First-principles data

According to r2SCAN+rVV10, SnO in Pmn21 (+2% biaxial strain in the (001) plane) has a strain along the (001) plane normal of -2.943 %. At the BLYP level, nickel germanide (NiGe) in I41/amd, no. 141 shows a near-Fermi-level density of states (DOS, window half-width ≈ 0.2 eV) of 0.704 states/eV per atom and an avg. Fermi velocity vF of 3.766 10⁵ m/s.